According to LAK on r2SCAN geometries, an O atom (bonded to 1 In, 1 Ga and 2 Zn; 3.14 Å from the defect) at an O vacancy holding two H (charge +2; as one H on metal and a hydroxyl; the missing O was bonded to 2 In, 1 Ga and 1 Zn; nearest metals Ga at 1.9 Å, Zn at 2.1 Å, In at 2.3 Å, In at 2.5 Å and Zn at 3.3 Å) in amorphous InGaZnO4 (cooled at 3 K/ps) (remark: such values missed their lab check; a learned potential made the glass) has a ¹⁷O C_Q of -3.30 MHz.